| formula | system | method | remark | energy of the heaped or upright form less the flat-lying form [eV] |
|---|---|---|---|---|
| Sn_5 on low-temperature (α) cristobalite SiO2(101), 4.9 F·nm⁻² | unreacted with the surface | rev-vdW-DF2 | the same calculation in r2SCAN+rVV10 missed its lab check; the flat form isn't level | -0.49 |
| Au_6 adsorbed on O-for-N substituted TiN(111) (the next N layer fully replaced by O) | unreacted with the surface | r2SCAN+rVV10 | this method missed its lab check; a larger cell may hold a lower, longer shape; an idealized termination | -0.07 |
| Cu 4-atom cluster on dimerized Si(100)-(2×1) carrying a single Cl on every dimer atom | unreacted with the surface | DFT-PBEsol | the same calculation in r2SCAN+rVV10 missed its lab check; an atom lies within the surface; rests on an intact structure that is metastable against reacting with the surface; the flat form isn't level | -0.24 |
| cluster of 3 Mo atoms on a MoS2 monolayer | unreacted with the surface | DFT-PBEsol | the same calculation in r2SCAN+rVV10 missed its lab check; the flat form isn't level | 0.29 |
| cluster of 5 Ag atoms on the clean Ta termination of θ-TaN(0001) | unreacted with the surface | DFT-PBEsol | the same calculation in r2SCAN+rVV10 missed its lab check | 1.12 |
| Mo_4/α-Al2O3(0001) (clean surface) | unreacted with the surface | rev-vdW-DF2 | the same calculation in r2SCAN+rVV10 missed its lab check; the flat form isn't level | -0.03 |
| 5-atom Ti cluster on bare β-Mo2N(001) | unreacted with the surface | RPBE | the same calculation in r2SCAN+rVV10 missed its lab check; rests on an intact structure that is metastable against reacting with the surface | 0.52 |
| cluster of 2 Pd atoms on a WSe2 monolayer | unreacted with the surface | DFT-PBEsol | the same calculation in r2SCAN+rVV10 missed its lab check | 2.27 |
| a 3-atom Au cluster on bare β-Si3N4(0001) | unreacted with the surface | rev-vdW-DF2 | the same calculation in r2SCAN+rVV10 missed its lab check; the surface is metastable, as it has a lower form; the flat form isn't level | 0.73 |